Computed values

compound; symmetry; system; theory; energy of formation [eV/atom]; experiment
LaGeSe₃; P2₁/c, monoclinic; NM calculation; r2SCAN+rVV10; -1.3; -
LiFeP₂O₇; P1̄, triclinic; -; r2SCAN meta-GGA; -2.2; -
YZr₅O₉Se₂F; Pmm2, orthorhombic; -; r2SCAN meta-GGA; -3.4; -
Be2B2O5; P21; -; r2SCAN meta-GGA; -2.6; -
KCN; P4₁, tetragonal; -; r2SCAN meta-GGA; 0.1; KCN (Fm-3m): formation enthalpy = -113 kJ/mol (298 K)
CuV₂Se₄; Fd3̄m, cubic; -; r2SCAN+rVV10; -0.8; -
ZnTaN2; P63mc; -; r2SCAN meta-GGA; -0.7; -
ZnPtO2; P41212; -; r2SCAN meta-GGA; -1.0; -
Ti₄C; Cmmm, orthorhombic; -; r2SCAN meta-GGA; -0.3; -
WOI2; C2/m; -; r2SCAN+rVV10; -0.9; -
Fe₂W₂O₉; Cmc2₁, orthorhombic; -; r2SCAN+U; -1.9; -
CsCuTe₄; P2₁2₁2₁, orthorhombic; -; r2SCAN+rVV10; -0.4; -